crystal  space group  system  method  remark  result
F/Ru(0001) penetration TS  -  1.7 F atoms/nm², between its most stable site on the surface and that 2.15 to 4.3 Å deep  rev-vdW-DF2  -  vibrational frequency of F in the fixed host (lower of two modes across the path) 677 cm⁻¹; vibrational frequency of F in the fixed host (higher of two modes across the path) 679 cm⁻¹
ZnInGaO₄  R3m, no. 160  Mg dopant on a Ga site (MgGa), ordered model, charge -1, no free-carrier scattering, averaged over directions  PBEsol (partly with r2SCAN force constants) + T-matrix and Boltzmann transport  the same calculation in r2SCAN missed its lab check on dopants that give free carriers; the defect's scattering is probably a little low; the real, disordered material conducts heat much less well  lattice thermal conductivity at 300 K (1e17 defects/cm³) 23.2 W/(m K); lattice thermal conductivity at 300 K (1e18 defects/cm³) 23.2 W/(m K); lattice thermal conductivity at 300 K (1e19 defects/cm³) 23.1 W/(m K); lattice thermal conductivity at 300 K (1e20 defects/cm³) 22.3 W/(m K); lattice thermal conductivity at 300 K (1e21 defects/cm³) 18.0 W/(m K)
ZrCo6Ge6  P6/mmm  r2SCAN structure  LAK + Boltzmann transport with a constant mean free path  the same calculation in r2SCAN missed its lab check; so anisotropic that a polycrystal's value can lie far from the mean  apparent carrier density from the size of the mean Hall coefficient at 295 K 2.84 ×10²² cm⁻³; Hall mobility at 295 K per nm of mean free path 1.47 cm²/(V s)
Nb_W + H adatom pair in a suspended 2H-WS₂ monolayer  -  -  r2SCAN+rVV10  the same atoms are lower as another defect; not checked against measurements  formation energy when neutral (from bcc Nb, H2 gas and bcc W) -0.38 eV
interstitial H near the interface of SiO2 on Si(001) (model 2)  -  0.1 Å into the Si from interface 2, bonded to 2 Si at charge +1, bonded to 1 Si at charge -1  HSE  one site in one model; one charge is only metastable; this method missed its lab check  transition level above valence band of Si (0/-1) 1.19 eV; transition level below conduction band of Si (0/-1) -0.06 eV; transition level above valence band of amorphous SiO2 (0/-1) 4.92 eV; transition level below conduction band of amorphous SiO2 (0/-1) 2.56 eV
cluster of 3 Ag atoms on the bare TiC(100) surface  -  unreacted with the surface  GGA-PBEsol  the same calculation in r2SCAN+rVV10 missed its lab check  energy of the heaped or upright form less the flat-lying form 0.04 eV
rutile TiO2  -  (111) film strained 25% of the way to the lattice of MoO2, space group C2/c, the ideal rutile cell's axes a ≤ b  LDA  the same calculation in PBEsol on the r2SCAN+rVV10 structure missed its lab check  optical permittivity along a 7.23; optical permittivity along b 7.23; optical permittivity along c 8.81
peracetic acid-mediated oxidation of the Si–H bond of Si(GeH₃)(SiH₃)(OH)-H (a molecular model of SiGe) in water  -  3 further explicit waters, etchant at 1 mol/L, multistep oxidation  LC-ωPBE-D3(BJ)/SMD//B3LYP-D4  this method missed its lab check  Gibbs energy of the reactant complex relative to the separated reactants (25 °C) 15.7 kJ/mol; Gibbs energy of the first intermediate relative to the separated reactants (adduct, 25 °C) 70.5 kJ/mol; Gibbs energy of the second intermediate relative to the separated reactants (adduct, 25 °C) 37.1 kJ/mol; Gibbs energy of the third transition state relative to the separated reactants (H-O forms, Si-H breaks, O-O breaks and 3 H transfers, 25 °C) 117.0 kJ/mol; Gibbs energy of the product complex relative to the separated reactants (25 °C) -430.5 kJ/mol
H⁻ + SnHI₂⁺ ion-pair channel of gas-phase SnH₂I₂ under electron impact  -  -  r2SCAN-D4//ωB97X-D3(BJ)  not checked against measurements  thermochemical threshold energy at 0 K 9.74 eV
alpha-quartz SiO2  P3221  interstitial Pt, charge -1, spin 1/2, about C1 symmetry, nucleus: Pt with 1 Si at 2.20 Å and 2 O at 2.34 to 2.35 Å, part of the defect and with the most spin  DD-PBE0 on HSE06 geometries  this charge is never the stable one  net spin on the atom (in its Voronoi cell) 0.551 electrons
4H-SiC  P63mc  Ge on Si's site next to interstitial H, 4H polytype, charge 0, spin 1/2, on the quasi-cubic site of Si, about Cs symmetry, nucleus: Si with 4 C at 1.89 to 1.91 Å and 1 H at 1.93 Å, 1.93 Å from the atom with the most spin  HSE  this charge is never the stable one  net spin on the atom (in its Voronoi cell) 0.015 electrons; net s spin on the atom (in its PAW sphere) 0.003 electrons; net p spin on the atom (in its PAW sphere) -0.005 electrons; net d spin on the atom (in its PAW sphere) 0.013 electrons
gas-phase transition state leading from Al(CH₃)₃ + HOSiH₂OSiH₂OH to Al(OSiH₂OSiH₂OH)(CH₃)₂ + CH₄  -  singlet path; path: proton relay through the neighboring OH; second reactant: a molecular model of a pair of neighbouring silanols; surface modeled: silica  ωB97X-D3(BJ)  -  magnitude of the imaginary frequency 1170 cm-1; Al-H distance (additional bond between the two reactants) 1.82 Å; Al-H Mayer bond order (additional bond between the two reactants) 0.15; C-H distance (additional bond between the two reactants) 1.53 Å; C-H Mayer bond order (additional bond between the two reactants) 0.35; total Hirshfeld charge on the first reactant's atoms 0.00 e
zincblende BAs  -  P dopant on a B site (PB), charge +1, 1 unpaired electron, no free-carrier scattering, 1e20 defects/cm³  r2SCAN + T-matrix and Boltzmann transport  this method missed its lab check on dopants that give free carriers; leaves out scattering by the defect's spin or reorientation; rough, as its electronic state depends on the k-points  mean phonon-defect scattering rate (1.5 THz) 4.4 ns⁻¹; mean phonon-defect scattering rate (2 THz) 33 ns⁻¹; mean phonon-defect scattering rate (3 THz) 220 ns⁻¹; mean phonon-defect scattering rate (4 THz) 73 ns⁻¹; mean phonon-defect scattering rate (6 THz) 56 ns⁻¹; mean phonon-defect scattering rate (8 THz) 55 ns⁻¹
N at the coincidence-site interface joining Ir(111) to TiN(001)  -  one solute atom per 1.02 nm², matched at 16:11 surface cells, rotated by 4.3°, TiN strained by 3.6% and 0.3%  RPBE  the same calculation in r2SCAN missed its lab check; an idealized interface, with no sites tried inside the TiN  Rice-Wang change in the work of separation per solute atom (negative if embrittling) (solute on the Ir fracture surface) -1.14 eV
bixbyite In₂O₃  -  N dopant on an O site (NO), charge +3, spin 1, about C1 symmetry, nucleus: N with 1 O at 1.26 Å and 1 In at 2.32 Å, part of the defect and with the most spin  DD-PBE0 on HSE06 geometries  -  isotropic ¹⁴N hyperfine coupling a 18.7 MHz; axial ¹⁴N hyperfine coupling b (A∥ = a + 2b) -17.3 MHz; quadrupole coupling eQVzz/h of ¹⁴N 1.94 MHz; net spin on the atom (in its Voronoi cell) 1.221 electrons
bare W(110)  -  reaction OctSH → C8H17S* + H* (by C-H scission; OctSH = 1-octanethiol), 1.48 nm² cell, gas at 10 Pa  transition-state theory on optB88-vdW//r2SCAN+rVV10  r2SCAN+rVV10 missed its lab check on sticking probabilities; crowded by its periodic images; with estimated vibrations  log10 of the net rate per site in s⁻¹, ignoring competing reactions (150 °C) 2.4; log10 of the net rate per site in s⁻¹, ignoring competing reactions (250 °C) 4.0; log10 of the net rate per site in s⁻¹, ignoring competing reactions (350 °C) 4.2; log10 of the net rate per site in s⁻¹, ignoring competing reactions (450 °C) 4.2
oxygen loss from adsorbed CH₃O (CH₃O* → CH₃* + O*) on the Ni/Si-terminated NiSi(010) slab with bulk axes b < a < c  -  -  RPBE//rev-vdW-DF2  not checked against measurements  reaction energy (each species adsorbed separately) -1.17 eV
Li₂AgSn  F4̄3m, no. 216  -  r²SCAN  not checked against measurements  product ρλ of resistivity and mean free path (constant mean free path) 12.2 ×10⁻¹⁶ Ω m²
In-Ga-Zn oxide (amorphous, 1:3:6 metal atomic ratio)  -  O atom (bonded to 1 In, 1 Ga and 1 Zn; 3.15 Å from the defect) at interstitial H (charge -1; as H on metal; nearest metals Zn at 1.7 Å, In at 1.8 Å, In at 2.7 Å, Zn at 3.3 Å and In at 3.4 Å)  r²SCAN  not checked against measurements; a learned potential made the glass; usually not the lowest form at this charge; without the cell's charged background, about 0.2 eV higher per unit of positive charge; with the core hole its sign may differ  initial-state O 1s binding-energy shift (relative to its element's mean in the defect-free film) -0.35 eV; initial-state O 1s binding-energy shift (relative to the same atom without the defect) -0.05 eV
H₃PO₄ attack on a Si(CH₂SiH₃)(OH)₂-NHSiH₃ cluster representing SiCN with Si–N bond rupture in aqueous medium  -  3 further explicit waters, etchant at 1 mol/L, associative path  PBE0-D3(BJ)/SMD//B3LYP-D4  this method missed its lab check; the change with temperature is unreliable; ωB97M-V's Si-N barriers are far below those from measured etch rates  log10 of the Eyring rate per bond in s⁻¹ (80 °C, 1 mol/L of etchant) 5.5; log10 of the Eyring rate per bond in s⁻¹ (160 °C, 1 mol/L of etchant) 4.8
Ir(111) surface carrying 15.7 adsorbed sulfur atoms per nm², with no termination before adsorption  -  0.76 nm² cell  r2SCAN+rVV10  a rebuilt layer, which a real surface needn't reach  mean Bader charge before the modification (lifted surface Ir bonded to 4 S of the added atoms) -0.07 e; mean Bader charge after the modification (lifted surface Ir bonded to 4 S of the added atoms) 0.39 e; mean length of the intact back bonds to Ir before the modification (lifted surface Ir bonded to 4 S of the added atoms) 2.710 Å; mean length of the intact back bonds to Ir after the modification (lifted surface Ir bonded to 4 S of the added atoms) 2.763 Å
rutile GeO2  P42/mnm  Cu on Ge's site, charge -1, spin 1, about D2h symmetry, nucleus: Cu with 6 O at 1.94 to 1.96 Å, part of the defect and with the most spin  HSE  transition-metal guests' couplings missed their lab check; much of the isotropic part may be the PAW potential's error; the orbital term is left out, and may be large  isotropic ⁶³Cu hyperfine coupling a -274 MHz
amorphous indium gallium oxide with an atomic In:Ga ratio of 1:1  -  In atom (bonded to 6 O at 2.06 to 2.43 Å), defect-free, quenched sample 2  r2SCAN with semicore states  such values missed their lab check, which had only other elements; a learned potential made the glass  quadrupole coupling C_Q of ¹¹⁵In -216 MHz
sublimation Mg2(iPr-amd)4(s) → Mg2(iPr-amd)4(g)  -  molecular crystal, space group C2/c, 2 formula units per primitive cell  PBE0-D4//rev-vdW-DF2  the same calculation in rev-vdW-DF2 missed its lab check on differences between like compounds  static sublimation energy (no vibrations) 136.2 kJ/mol; sublimation enthalpy at 298 K (estimated as the static energy minus 2RT) 131.2 kJ/mol; D4 dispersion part of the static sublimation energy 164.0 kJ/mol